First-principles data

formula; case; functional; remark; electron barrier with polarization pointing away from the electrode minus that with it pointing toward the electrode [eV]; Φ_n(P away from electrode) − Φ_n(P toward electrode), scaled to a thick film [eV]; screening length λ_eff [angstrom]
a shorted capacitor of tetragonal (P4mm) BaTiO3 (001) between SrO-ended SrRuO3(001) electrodes; 17 cation planes thick, ending in TiO2, cubic perovskite SrRuO3 strained to fit the film, abrupt single-domain model; r2SCAN+rVV10; "this method missed its lab check; includes any change in the interface's bonding"; 0.71; 1.21; 0.156